Formula & Symmetry & Case & Method & Result \\
\hline
Li4FeNiSi6 & P-3m1 & - & r²SCAN & ρ$_{calc}$ 3.23 g/cm^3; decomposition energy ΔE$_d$ (compound minus competing phases) 42 meV per atom; E$_{coh}$ per atom 3.90 eV/atom; total density of states (TDOS) at E$_F$ 0.24 per eV per atom \\
hexagonal Co$_3$Ni & #194 & - & r²SCAN & largest site-resolved magnetic moment 1.97 Bohr magnetons; magnetisation μ$_{0M}$ 1.67 T; absolute DOS spin polarization at E$_F$ 56 %; lowest energy among non-FM spin configurations, referenced to FM 137 meV per magnetic atom \\
monoclinic LaYOSe$_2$ & #11 & - & r2SCAN+rVV10 & total magnetic moment per atom 0.00 μB per atom \\
tetragonal ScFe$_4$Al$_8$ & #139 & - & GGA-PBE & cell volume per atom 14.2 Å3/atom \\
cubic Ba$_2$LuTaO$_6$ & #225 & - & r²SCAN & exothermicity of the CO$_2$ uptake reaction 1.50 eV per molecule; CO$_2$ uptake by weight in the first reaction step 12.1 % \\
orthorhombic CaZn & #63 & - & r²SCAN & cell volume per atom 26.1 Å3/atom \\
tetragonal BaCuGe$_3$ & #107 & - & r²SCAN & formation enthalpy -0.36 eV/atom \\
Li4PtAs2 & Pnnm & - & r²SCAN & total magnetic moment per atom 0.00 μB per atom \\
orthorhombic KCuCoS$_2$ & #66 & - & GGA-PBE & largest site-resolved magnetic moment 1.94 Bohr magnetons; magnetisation μ$_{0M}$ 0.00 T; absolute DOS spin polarization at E$_F$ 0.0 %; lowest energy among non-FM spin configurations, referenced to FM -21 meV per magnetic atom \\
ZrFe2Ir5 & I4/mmm & - & r²SCAN & total magnetic moment per atom 0.00 μB per atom \\
monoclinic LiLa$_2$IrO$_6$ & #14 & - & a test of r2SCAN's magnetic order (no splitting calculated) & HSE06 mean altermagnetic band splitting 0.000 eV \\
triclinic PNH$_3$Cl$_3$ & #2 & spin-paired calculation & r2SCAN+D4 & ρ$_{calc}$ 1.78 g/cm^3 \\